{"formula": "tetragonal HfO2 (P42/nmc)", "case": "pinned to the (101) surface mesh of the polar phase at +3% biaxial strain, own lowest-energy film orientation", "xc": "r2SCAN+rVV10", "remark": "the tetragonal cell is distorted, and is tetragonal only on average", "mean in-plane stress (positive if tensile) [GPa]": 2.5}